First-principles data

(10-10) Y3RhAl3Sn2 surface (P-62m, no. 189), 18.6 Å film by r2SCAN+SOC -> electronic density of states near the Fermi level (within about 0.2 eV) 0.347 states/eV per atom
TaNb5Ir2 (P-4m2, no. 115), neutral Nb vacancy (VNb) (site 1 of 2), 32-atom cell, from the pure elements by DFT-PBEsol -> formation enthalpy 3.24 eV
Zr2SeTe3, sheet by WC (remark: doubtful: the k-points may have missed a band edge, or a crossing of bands) -> computed occupied-unoccupied gap 0.083 eV
Nb4W2RuCu (R-3m, no. 166), neutral Nb vacancy (VNb) (next to 3 Cu, 1 Ru and 4 W), 32-atom cell, from the pure elements by SevenNet-l3i5 (machine-learned potential) -> formation enthalpy 2.31 eV
PbMn2I6 (C2/m, no. 12), two-dimensional crystal, 1 layer by rVV10 -> E_vac − E_VBM 5.71 eV
Y6PdCu5 (Cmmm), (010) surface, 7.3 Å film by DFT-PBEsol -> γ_surf 1.25 J/m²
Na3TaS4 (I-42m, no. 121), Ru substitutional on Ta (RuTa), 1 in 5 by DFT-HSE06 -> cell parameter a 6.189 angstrom, length of lattice vector c 11.79 angstrom, average distance from the dopant site to its 4 nearest neighbors 2.182 angstrom, ΔV_atom/V_atom -0.735 %
Pt12CoNi2 (I4/m, no. 87) by TASK -> electronic density of states near the Fermi level (within about 0.4 eV) 1.065 states/eV per atom, spin polarization near E_F -44.83 %, largest local magnetic moment (spin contribution) 2.330 μ_B